Simulation summary

[RPBE-D3//r2SCAN+rVV10] NiCp2 adsorbed on bare α-Al2O3(0001), coverage 0.73 per nm², intact (remark: not checked against measurements; partly dissociated, with a bond stretched by over 18%): adsorption energy, defined as E(adsorbate/surface) − E(surface) − E(free adsorbate) = -1.84 eV
[r2SCAN + Boltzmann transport with a constant mean free path] covellite CuS (space group P63/mmc), r2SCAN structure (remark: this method missed its lab check; so anisotropic that a polycrystal's value can lie far from the mean): Hall carrier density at 295 K from the absolute value of the average Hall coefficient = 1.30 ×10²² cm⁻³, Hall mobility at 295 K divided by the mean free path in nm = 2.18 cm² V⁻¹ s⁻¹
[RPBE] L12 Al3Sc(111) / C11b MoSi2(110) junction, lower crystal first, 4:7 ratio of surface cells, max. strain 1.8%, 10° between close-packed directions of adjacent crystals (remark: the same calculation in r2SCAN missed its lab check; an idealized interface): MoSi2-on-Al3Sc work of adhesion = 2.05 J m-2
[r2SCAN] S solute at the CSL-matched Ir(111)‖Ti(0001) interface, occupying the Ir lattice site 0.5 Å from the boundary plane, 1.02 nm² of interface per impurity atom, 16:13 surface cell coincidence, in-plane misorientation 13.9°, Ti slab strained by 2.7% and 2.7% (remark: not checked against measurements; an idealized interface, with no sites tried inside the Ti; the interface's composition is only metastable; a lower structure may exist; a lower, rearranged form isn't counted): dopant or impurity segregation energy, bulk Ir substitutional site as zero (negative if trapped) = -0.71 eV
[scalar-relativistic PBE0] V + Sb system (two neutral atoms in free space), energies in the center-of-mass system, classical scattering by the repulsive branch of the lowest state identified (remark: not checked against measurements): momentum transfer cross-section σmt at a collision energy of 100 eV = 4.63 Å², momentum transfer cross-section σmt at a collision energy of 300 eV = 2.82 Å², momentum transfer cross-section σmt at a collision energy of 1000 eV = 1.45 Å², momentum transfer cross-section σmt at a collision energy of 3000 eV = 0.754 Å²
[PBEsol + a wind-force scattering model] Au (gold) (space group Fm-3m), jump of one solute Al atom into a neighboring Au vacancy, jump distance 2.92 Å, fractional displacement (0, 0.5, 0.5) (remark: the same calculation in r2SCAN missed its lab check): wind effective charge–resistivity product K for current along the hop direction (negative if the atom is pushed with the electrons) = -103 micro-ohm cm
[HSE06 on r2SCAN+rVV10 geometries] rock-salt GaN co-doped with 8.33 at.% Ca and 8.33 at.% Ti (cation basis), fully relaxed, single Ga40Ca4Ti4N48 SQS (remark: the same calculation in r2SCAN+rVV10 missed its lab check): ΔE relative to wurtzite = 682.9 meV per formula unit
[one-shot HSE06 on r2SCAN+rVV10 orbitals and geometries] slab model of the monoclinic Hf0.5Zr0.5O2 (-111) surface (P21/c, free-standing, 5 cation layers), alternating Hf/Zr planes, (2×1) surface cell, no adsorbates (remark: not checked against measurements; the k-mesh can miss a band edge): electron affinity E_vac − EC (bulk EC, avg. of both faces) = 2.50 eV
[DD-RSH-CAM] polar orthorhombic hafnium oxide (space group Pca2_1), point defect As_O, lattice site of multiplicity 4 and Wyckoff letter a, bonded to 3 Hf and 1 O, bond lengths averaging 2.21 Å (remark: a further charge may be stable; this method missed its lab check): highest stable charge state = 5 e, lowest stable charge state = -1 e
[ωB97X-D3(BJ)] gaseous La(iPrCp)3, name: tris(isopropylcyclopentadienyl)lanthanum: E_ZPE = 13.852 eV
[r2SCAN+rVV10] pseudomorphic Au on clean TiC(100): film strain from lattice mismatch, own FCC (100) reference (+ = tensile, − = compressive) = 5.4 %
[PBE0-D3(BJ)] gaseous BMe2(SMe): B-C bond length (central atom to ligand) = 1.568 Å, B-S bond length (central atom to ligand) = 1.787 Å, intrinsic atomic orbital charge on the central B = 0.17 e, Bader partial charge on the B centre = 1.92 e
[ωB97X-D3(BJ)] reactant complex of the gas-phase reaction MoCp2 + SiH3OH → MoH(OSiH3)Cp2, triplet; second reactant: a molecular model of a lone silanol, in its smallest model; surface modeled: silica: relative entropy at 298 K and 1 bar (vs. separated reactants) = -143.4 J/(mol K), q_Hirshfeld (first reactant fragment) = 0.09 e, spin density summed over the first reactant's atoms = 1.97
[HSE06] nitrogen substituting for oxygen in amorphous indium gallium oxide with In:Ga = 1:2, O site, original bond lengths 1.78 Å (Ga), 2.05 Å (In), 2.12 Å (In) (remark: a learned potential made the glass; not checked against measurements, and a related check on crystals missed; one site in one model; includes a lasting rearrangement of the glass): E(-1/+1) - E_VBM = 1.58 eV
[r2SCAN] amorphous InGaZnO4 (cooled at 3 K/ps), O atom (neighbours Zn at 1.94 Å (which has 4 O), Zn at 1.96 Å (5 O), In at 2.30 Å (5 O); 2.32 Å from the defect) at interstitial H (charge 0; as H on metal; nearest metals Zn at 1.8 Å, Zn at 1.9 Å, Ga at 2.5 Å, Zn at 2.8 Å and Ga at 3.2 Å) (remark: a learned potential made the glass; the structure isn't a minimum in HSE06; this form is never the stable one in HSE06): ¹⁷O Fermi contact term = -44.0 MHz, ¹⁷O hyperfine tensor eigenvalue closest to zero = -12.0 MHz, intermediate-magnitude principal value of the ¹⁷O hyperfine tensor = -13.0 MHz, largest-magnitude principal component of the oxygen-17 hyperfine interaction = -106 MHz
[transition-state theory on optB88-vdW//r2SCAN+rVV10 (no better than guessing on published processes)] bare ruthenium(0001) versus amorphous SiO2, OH coverage 4.1 nm⁻², initial uptake of RuO4 with no inhibitor, p_precursor = 10 Pa (remark: r2SCAN+rVV10 missed its lab check on sticking probabilities; first steps on ideal surfaces, not a film's selectivity; one patch of a glass that a learned potential made; the limits are for a further step that takes 1 s or no time; the slab has a lower form; this approach missed its lab check on selectivity; uptake on Ru(0001) may be too high): minimum log10 ratio of the uptake rate on Ru(0001) to that on SiO2 at 150 °C = 10.1, minimum log10 ratio of the uptake rate on Ru(0001) to that on SiO2 at 250 °C = 9.0, minimum log10 ratio of the uptake rate on Ru(0001) to that on SiO2 at 350 °C = 8.2, log10(uptake rate on Ru(0001) / uptake rate on SiO2) at 150 °C, upper limit = 22.2, log10(uptake rate on Ru(0001) / uptake rate on SiO2) at 250 °C, upper limit = 21.1, log10(uptake rate on Ru(0001) / uptake rate on SiO2) at 350 °C, upper limit = 20.3